Calculated properties

delta-Ni₂Si(101), spin polarisation off; r²SCAN; electron work function 4.95 eV; vs measured: Ni2Si (Pnma): work function 4.9 eV
RbMnZnAs₂(001) [I4̄m2, No. 119]; r²SCAN; electron work function 1.69 eV
Ti₄AuAl₁₁(111) [I4/mmm, No. 139]; r²SCAN; electron work function 4.51 eV
RhPdBi₂(112̄0) [P3̄m1, No. 164]; r2SCAN+rVV10; electron work function 4.54 eV
SmNi₂As₂(102) [I4/mmm, No. 139], spin polarisation off; r²SCAN; electron work function 4.29 eV
TaSeS(001) [C2, No. 5]; r2SCAN+rVV10; electron work function 5.58 eV
K₃Cu₂Au₁₂(010) [Cmmm, No. 65]; r²SCAN; electron work function 2.27 eV
B₂₃C₁₈N₂₃(0001) [P6̄m2, No. 187]; r²SCAN; electron work function 7.83 eV